Pr6Pd13Cd4 (Im-3m) by r2SCAN → interband contribution to ε2 at 3 eV 11, interband contribution to ε2 at 5 eV 6.5
C8H10Br2Cl4N6O2Pd (P-1) by r2SCAN+rVV10 → number of electrons in occupied 2p states per N atom 3.4, nitrogen 2p band centre (filled states only, valence band top at zero) -6.13 eV, number of electrons in occupied 1s states per H atom 0.5, hydrogen 1s band centre (filled states only, valence band top at zero) -7.65 eV, number of electrons in occupied 4p states per Br atom 4.9, bromine 4p band centre (filled states only, valence band top at zero) -2.74 eV